We ran r2SCAN+rVV10 on rhombohedral In₃Cs₂Br₉ (R3m) and found that its formation enthalpy is -1.31 eV atom⁻¹.

We ran r2SCAN+rVV10 on K2C7N10 (P1) and found that its formation enthalpy is -0.12 eV atom⁻¹.

When cubic CoCaO₂ (Fd-3m) is calculated with r2SCAN+U, the formation enthalpy is -2.21 eV atom⁻¹.

We ran DFT-r2SCAN on rhombohedral Sc₂CO (R-3m) and found that its formation enthalpy is -2.13 eV atom⁻¹.

We ran r2SCAN+rVV10 on Ga4B9N9Se4 (R-3m) and found that its formation enthalpy is -1.18 eV atom⁻¹.

When orthorhombic BaSi₂O₂N₂ (Cmc2₁) is calculated with DFT-r2SCAN, the formation enthalpy is -2.29 eV atom⁻¹.

When tetragonal FeNiN (P4/mmm) is calculated with DFT-r2SCAN, the formation enthalpy is -0.03 eV atom⁻¹.

When rhombohedral ZrBaRaPoO₆ (R3) is calculated with DFT-HSE06, the formation enthalpy is -2.53 eV atom⁻¹.

When Fe2O3 (hematite, R-3c) is measured, the formation enthalpy is -196.5 kcal/mol, or -1.704 eV/atom (298 K). When monoclinic ferric oxide (Fe₂O₃) (Cc) is calculated with DFT-PBE, the formation enthalpy is -1.25 eV atom⁻¹.

We ran DFT-r2SCAN on KNaPt5Cu2 (R-3m) and found that its formation enthalpy is -0.26 eV atom⁻¹.

When LiAlTe2 (Pna21) is calculated with DFT-HSE06, the formation enthalpy is -0.86 eV atom⁻¹.

When orthorhombic IrCo₂Y₂B₆ (Cmmm) is calculated with DFT-r2SCAN, the formation enthalpy is -0.60 eV atom⁻¹.